Simulation summary

[TASK] an O vacancy with added N near the interface of monoclinic HfO2(001) on amorphous SiO2, 1.5 Å into the monoclinic HfO2 from interface 1 (remark: one site in one model; a metastable level in HSE06; includes a wider rearrangement of the stack; the same calculation in HSE06 missed its lab check): transition level above valence band of monoclinic HfO2 (+5/+4) = 0.76 eV, transition level above valence band of monoclinic HfO2 (+2/+1) = 1.90 eV, transition level above valence band of monoclinic HfO2 (+1/0) = 0.87 eV